DFT results

* Nb2 Re3 [#12]: DFT-r2SCAN density of states N(E) averaged over approximately E_F ± 0.2 eV 0.709 states/eV per atom